Computed values

compound, symmetry, system, method, result
monoclinic HfO2, P21/c, Sr on Hf's site next to Sr on Hf's site, HSE, metastable transition level above valence band (-3/-4) 1.80 eV; metastable transition level below conduction band (-3/-4) 3.89 eV
monoclinic ZrO2, No. 14, pair made of an Al dopant on a Zr site and a Mg dopant on a Zr site, HSE, metastable transition level above valence band (-2/-3) 1.65 eV; metastable transition level below conduction band (-2/-3) 3.56 eV